| Formula | Symmetry | Theory | DOS near EF (about ±0.2 eV) [states/eV per atom] | Spin polarization near the Fermi level [%] | Largest local magnetic moment (spin contribution) [μB] |
|---|---|---|---|---|---|
| V2MoO6 | P-31m | TM | 0.293 | 94.73 | 1.389 |